BaMg4Ga2 in Cmmm was studied in r2SCAN, where its Drude plasma energy ħΩ_p equals 4.84 eV, its √⟨v_F²⟩ equals 6.88 ×10⁵ m/s, its product of resistivity and mean free path equals 15.4 ×10⁻¹⁶ Ω m², its ωp,min equals 4.70 eV, its ħω_p (max) equals 5.03 eV and its figure of merit ρλ along the optimal transport axis equals 15.0 ×10⁻¹⁶ Ω m². cubic In₂Ca₆O in Fm3̄m, no. 225 was studied in r2SCAN, where its reflectance trough wavelength equals 480 nm and its reflectance at the local minimum of the reflection spectrum equals 44 %. Within r2SCAN, triclinic La₈Si₅ON₁₄ in P1̄, no. 2 is found to have a Vzz(O) of 2.96 ×10²¹ V/m², a η of the EFG at O of 0.59, a magnitude of CQ(O) of 1.83 MHz and a max. NQR freq. (O) of 0.519 MHz. The 119Sn Mössbauer resonance in rhombohedral Sn₄Pt₃ in R3̄m, no. 166 was studied in r2SCAN, where its mean isomer shift δ with respect to CaSnO₃ or SnO₂ equals 1.90 mm/s. Within r2SCAN, La3Pt8Cu in R3m is found to have a number of 3d electrons per copper atom in filled states of 9.8 and a mean energy of the filled copper 3d states measured from the Fermi level of -2.10 eV. monoclinic V₂PtTe₆ in C2/m, no. 12 was studied in HSE06, where its computed bandgap equals 0.00 eV. C16H28Mg3N2O24 in P-1 was studied in r2SCAN+rVV10, where its single-crystal elastic constant C45 equals 4.6 GPa, its single-crystal elastic constant C46 equals 6.1 GPa and its single-crystal elastic constant C56 equals 2.1 GPa. Ni(H2PO4)2·2H2O in P21/c was studied in r2SCAN+U+rVV10 shifted to the HSE06 gap, where its threshold energy for direct absorption of 1 per micrometer equals 6.13 eV, its computed offset of the absorption onset above the band gap equals 0.08 eV, its threshold energy for direct absorption of 10 per micrometer equals 7.06 eV, its direct absorption coefficient at 589 nm equals 0.00 per μm and its ideal solar conversion efficiency of a 0.5 micron thick PV cell without phonon-assisted absorption equals 0.0 %. Within r2SCAN, cubic Zn₁₆Cu₇Sc₆ in Fm3̄m, no. 225 is found to have a mean Bader atomic volume of scandium of 13.0 Å³, a mean Bader atomic volume of copper of 15.0 Å³ and a mean Bader atomic volume of zinc of 15.6 Å³. Within r2SCAN, trigonal IrMgBiO₆ in P3̄1c, no. 163 is found to have a me* in the ab plane of 0.73 m_e and a conduction-band effective mass along c of 33 m_e. Within r2SCAN, tetragonal AlZn₄Ca₅ in P4/mmm, no. 123 is found to have a free-carrier plasma energy without interband screening of 5.72 eV, a lowest bare plasma energy over all polarisations of 5.34 eV, a lowest bulk plasmon energy of 11.61 eV, a Q_LSP (−ε′/ε″) at 633 nm of 0.20, an absorptance averaged over the solar spectrum in the opaque limit of 32 % and a visible light transmission (VLT) through a 10 nm film of 35 %. trigonal SnInY in P3m1, no. 156 was studied in r2SCAN, where its minimum In–Sn interatomic distance equals 2.86 Å and its minimum Y–In interatomic distance equals 3.12 Å. Within r2SCAN, tetragonal Zn₈Cu₄Hf in I4/mmm, no. 139 is found to have a hyperbolic window width of 0.00 eV and an average interband ε₂ between 800 and 2500 nm of 59. Within r2SCAN, Y3NiPdCuAl3 in P-6 is found to have a G-modulus of 40.7 GPa, a Young's modulus of elasticity of 107 GPa, a Poisson's ratio σ of 0.31, a calculated density of 5.60 g/cm^3, a bulk modulus under hydrostatic loading of 94.6 GPa and a universal anisotropic index of 0.31. Within r2SCAN, Sc2MgCo2 in P4/m is found to have a number of 3d electrons per scandium atom in filled states of 2.0, a mean energy of the filled scandium 3d states measured from the Fermi level of -1.68 eV, a number of 3d electrons per cobalt atom in filled states of 7.9 and a mean energy of the filled cobalt 3d states measured from the Fermi level of -1.87 eV. Within r2SCAN with spin–orbit coupling, monoclinic C₁₂H₁₄Br₂SiZr in C2/c, no. 15 is found to have a magnitude of the valence-band spin splitting of 0.00 meV, a k-linear spin-splitting coefficient of the valence band of 0.00 eV Å, a spin-splitting energy ΔE (CB) of 0.00 meV and a coefficient α of the linear-in-k spin splitting in the conduction band of 0.00 eV Å. monoclinic NpO₅S in C2/c, no. 15 was studied in r2SCAN shifted to the HSE06 gap, where its threshold energy for direct absorption of 1 per micrometer equals 3.33 eV, its computed offset of the absorption onset above the band gap equals 0.44 eV, its threshold energy for direct absorption of 10 per micrometer equals 3.57 eV, its direct absorption coefficient at 589 nm equals 0.00 per μm and its ideal solar conversion efficiency of a 0.5 micron thick PV cell without phonon-assisted absorption equals 3.0 %. Within r2SCAN+rVV10, orthorhombic C₆H₆N₄NiS₂ in P2₁2₁2₁, no. 19 is found to have a saturation magnetisation μ_0M_s of 0.10 T. Within GW (G0W0 from r2SCAN), hexagonal AgBaAs in P6₃/mmc, no. 194 is found to have a quasi-particle pole strength at the valence band top of 0.73 and a quasiparticle weight at the conduction band minimum of 0.74. orthorhombic AgNa₂KO₂ in Pnnm, no. 58 was studied in r2SCAN, where its conduction-band density-of-states effective mass equals 1.0 m_e, its effective density of states in the conduction band at 300 K equals 2.6e+19 cm⁻³, its energy separation between the two lowest conduction bands equals 0.87 eV, its hole effective mass equals 7.3 m_e, its hole DOS effective mass equals 12 m_e and its effective density of states for holes at T = 300 K equals 1e+21 cm⁻³. orthorhombic SnAgY₂ in Amm2, no. 38 was studied in r2SCAN, where its Re(ε) at 633 nm equals -0.98 and its imaginary relative permittivity (2nk) at 633 nm equals 15. Mo2Zn9Al3 in P-3m1 was studied in r2SCAN, where its heat of formation equals -0.12 eV per atom. Within r2SCAN, trigonal Ni₂ZrLaP₂ in P3̄m1, no. 164 is found to have a CIE L* of 70, a color coordinate a* of 0.00, a CIELAB yellow-blue coordinate b* of 0.00 and a C* (CIELAB color) of 0.00. Within r2SCAN, orthorhombic Al₄CuRhSc₂ in Amm2, no. 38 is found to have a single-crystal elastic constant C44 of 56.0 GPa, a single-crystal elastic constant C55 of 75.3 GPa and a single-crystal elastic constant C66 of 106 GPa. tetragonal bismuth magnesium titanate in P4mm, no. 99 was studied in r2SCAN shifted to the HSE06 gap with spin–orbit coupling, where its computed offset of the absorption onset above the band gap equals 0.90 eV, its threshold energy for direct absorption of 10 per micrometer equals 3.19 eV, its direct absorption coefficient at 589 nm equals 0.00 per μm and its ideal solar conversion efficiency of a 0.5 micron thick PV cell without phonon-assisted absorption equals 3.1 %. Within HSE06, FeRu4Zn2Ge in P4/mmm is found to have a computed bandgap of 0.00 eV. Rb4IO6 in R-3c was studied in r2SCAN, where its heat of formation equals -1.19 eV per atom. Within r2SCAN, hexagonal TiAlY₃S₇ in P6₃, no. 173 is found to have a Vzz(Ti) of -1.83 ×10²¹ V/m², a η of the EFG at Ti of 0.87, a magnitude of CQ(Ti) of 10.9 MHz and a max. NQR freq. (Ti) of 2.15 MHz. Zr2PdSi2 in C2/m was studied in r2SCAN, where its D(EF) equals 0.42 per eV per atom. Within r2SCAN, orthorhombic NbHfSc₁₄ in Amm2, no. 38 is found to have a heat of formation of 0.07 eV per atom. LaCrTaO6 in P-31c was studied in r2SCAN+U, where its saturation magnetisation μ_0M_s equals 0.20 T. orthorhombic Rh₆SiB₂ in Immm, no. 71 was studied in r2SCAN, where its B–B nearest-neighbor distance equals 1.84 Å, its minimum Rh–B interatomic distance equals 2.13 Å and its minimum Rh–Si interatomic distance equals 2.36 Å.